When luzonite-type InGa3P4 (P-43m) (temperature: 600 K) is calculated with r2SCAN meta-GGA, the wavenumber below which vibrational modes carry 50% of the heat current is 58 cm⁻¹ and the wavenumber below which vibrational modes carry 90% of the heat current is 105 cm⁻¹.

When orthorhombic KLaSi(CN2)4 (P2_12_12) is calculated with r2SCAN meta-GGA (remark: signs depend on the cell's orientation), the piezoelectric coefficient d14 is 0.1 pC/N, the piezoelectric coefficient d25 is 1.3 pC/N and the piezoelectric coefficient d36 is -3.6 pC/N.

When chalcopyrite zinc germanium arsenide is calculated with r2SCAN meta-GGA, the electron-phonon contribution to the band gap temperature coefficient at room temperature (fixed lattice) is -0.18 meV/K, the band gap ZPR at fixed lattice parameters is -25 meV and the vibrational correction to the static bandgap at room temperature without lattice expansion is -64 meV.

We ran HSE06 + spin-orbit coupling on hole-type charge carriers in orthorhombic CdBeS2 (cadmium beryllium sulfide) (Pmc2_1) and found that its S (900 K, doping 1e+18 cm⁻³) is 659 μV/K, its S (900 K, doping 1e+19 cm⁻³) is 462 μV/K, its S (900 K, doping 1e+20 cm⁻³) is 270 μV/K and its S (900 K, doping 1e+21 cm⁻³) is 124 μV/K.